First-principles data

Compound  Symmetry  Functional  ε_elec from r2SCAN
triclinic Zr3Ti6SbO20  P1  r2SCAN  5.97
Ba4Al6O12(O2)  Cmc21  r2SCAN  2.69
rhombohedral Sr3MgCdAs2Se2  R3m  r2SCAN  6.65
CsTlBr4  P21/c  r2SCAN  3.62
orthorhombic Li2HgGeO4  Pmn21  r2SCAN  3.90
rhombohedral Al3SbTe3  R3m  r2SCAN  8.64
monoclinic KMgTeCl  P21/c  r2SCAN  3.80
rhombohedral germanium selenide  -  r2SCAN  24.94